Relaxed structures from a DFT study of atomic O adsorbed on Ir(211) precovered with 7.7 O per nm²

They can include metastable forms and reference structures, such as a clean host or a free molecule. Learned potentials proposed many of the starting structures, and made any amorphous part.

A slab (Ir120O15), relaxed in rev-vdW-DF2 with the first 60 atoms held:
135
Lattice="13.643 0 0 -2.7286 13.3674 0 0 0 22.5" pbc="T T F"
Ir 6.822 0 6
Ir -0.273 1.337 6
Ir 6.276 2.674 6
Ir -0.819 4.01 6
Ir 5.73 5.347 6
Ir -1.364 6.684 6
Ir 5.184 8.02 6
Ir -1.91 9.357 6
Ir 4.639 10.694 6
Ir -2.456 12.031 6
Ir 2.183 0.446 6.788
Ir 8.732 1.782 6.788
Ir 1.637 3.119 6.788
Ir 8.186 4.456 6.788
Ir 1.091 5.792 6.788
Ir 7.64 7.129 6.788
Ir 0.546 8.466 6.788
Ir 7.094 9.803 6.788
Ir 0 11.139 6.788
Ir 6.549 12.476 6.788
Ir 11.187 0.891 7.575
Ir 4.093 2.228 7.575
Ir 10.642 3.565 7.575
Ir 3.547 4.901 7.575
Ir 10.096 6.238 7.575
Ir 3.002 7.575 7.575
Ir 9.55 8.912 7.575
Ir 2.456 10.248 7.575
Ir 9.004 11.585 7.575
Ir 1.91 12.922 7.575
Ir 0 0 8.363
Ir 6.549 1.337 8.363
Ir -0.546 2.674 8.363
Ir 6.003 4.01 8.363
Ir -1.091 5.347 8.363
Ir 5.457 6.684 8.363
Ir -1.637 8.02 8.363
Ir 4.912 9.357 8.363
Ir -2.183 10.694 8.363
Ir 4.366 12.031 8.363
Ir 9.004 0.446 9.151
Ir 1.91 1.782 9.151
Ir 8.459 3.119 9.151
Ir 1.364 4.456 9.151
Ir 7.913 5.792 9.151
Ir 0.819 7.129 9.151
Ir 7.367 8.466 9.151
Ir 0.273 9.803 9.151
Ir 6.822 11.139 9.151
Ir -0.273 12.476 9.151
Ir 4.366 0.891 9.938
Ir 10.914 2.228 9.938
Ir 3.82 3.565 9.938
Ir 10.369 4.901 9.938
Ir 3.274 6.238 9.938
Ir 9.823 7.575 9.938
Ir 2.729 8.912 9.938
Ir 9.277 10.248 9.938
Ir 2.183 11.585 9.938
Ir 8.732 12.922 9.938
Ir 6.812 0.001 10.711
Ir 13.353 1.318 10.728
Ir 6.261 2.672 10.699
Ir 12.799 3.998 10.7
Ir 5.706 5.338 10.734
Ir 12.247 6.691 10.719
Ir 5.163 8.005 10.731
Ir 11.711 9.358 10.738
Ir 4.613 10.698 10.701
Ir 11.163 12.027 10.698
Ir 8.187 4.453 11.447
Ir 6.532 12.473 11.436
Ir 2.157 0.452 11.501
Ir 8.733 1.77 11.459
Ir 1.606 3.117 11.512
Ir 1.066 5.773 11.512
Ir 7.611 7.128 11.47
Ir 0.537 8.448 11.455
Ir 7.053 9.8 11.478
Ir -0.027 11.141 11.498
Ir 11.181 0.887 12.302
Ir 4.119 2.23 12.251
Ir 10.643 3.564 12.291
Ir 3.564 4.916 12.273
Ir 10.101 6.243 12.295
Ir 2.979 7.584 12.281
Ir 9.576 8.918 12.311
Ir 2.459 10.263 12.296
Ir 8.966 11.567 12.298
Ir 1.915 12.918 12.285
Ir 6.549 1.386 13.107
Ir 13.071 2.657 13.075
Ir 6.018 4.001 13.14
Ir 12.527 5.307 13.063
Ir 5.532 6.677 13.135
Ir 4.897 9.328 13.083
Ir 11.432 10.67 13.11
Ir 4.339 12.039 13.137
Ir 13.588 0.035 13.154
Ir 11.988 8.019 13.163
Ir 8.973 0.476 13.798
Ir 8.443 3.106 13.759
Ir 7.941 5.746 13.769
Ir 0.746 7.118 13.848
Ir 7.385 8.496 13.771
Ir 0.309 9.777 13.798
Ir 6.782 11.113 13.807
Ir 1.856 1.783 13.902
Ir 1.307 4.421 13.894
Ir -0.192 12.416 13.905
Ir 3.82 3.55 14.503
Ir 4.448 1.016 14.58
Ir 2.193 11.524 14.642
O -2.075 12.08 14.571
Ir 10.909 2.221 14.665
Ir 10.373 4.899 14.659
Ir 9.761 7.518 14.66
Ir 2.795 8.98 14.693
Ir 9.162 10.283 14.674
Ir 8.675 12.915 14.68
Ir 3.312 6.221 14.765
O -0.586 8.321 14.911
O 5.464 12.273 14.863
O 5.187 6.485 15.031
O 2.525 0.498 15.331
O 1.382 5.864 15.311
O 1.965 3.183 15.387
O 2.483 13.094 15.758
O 9.804 8.967 15.937
O 11.401 0.947 16.02
O 10.963 3.63 15.983
O 10.283 6.268 16.031
O 3.159 7.696 16.057
O 2.726 10.352 16.065
O 9.038 11.601 16.071
